Computed values

NbAu (Pmma) by LDA -> density of states within about 0.2 eV of the Fermi level 0.709 states/eV per atom, mean Fermi velocity 4.590 10⁵ m/s
CoNiCuAl2 (P3m1), [0001]–[1-100] shear strain: +4.5% by r2SCAN -> lowest optical phonon at the zone centre (negative if imaginary) 138.7 cm⁻¹
ordered Ga0.8Al0.2N (R3m) by PET-OMAD-S (machine-learned potential) -> lowest optical phonon at the zone centre (negative if imaginary) 86.37 cm⁻¹
MoSi2C3 (I-4m2) by r2SCAN -> elastic constant C33 382.9 GPa, elastic constant C44 98.66 GPa, Poisson's ratio (Hill average) 0.313, longitudinal speed of sound in a polycrystal 8.655 km/s, transverse speed of sound in a polycrystal 4.516 km/s, elastic Debye temperature 671.0 K